Simulation summary

compound, space group, functional, reflection dip wavelength λ_dip [nm], minimum reflectance of the dip [%]
TiCuGe2, "P4/nmm, no. 129", r²SCAN, 440, 51
CrMnRuSi, F-43m, r²SCAN, 480, 45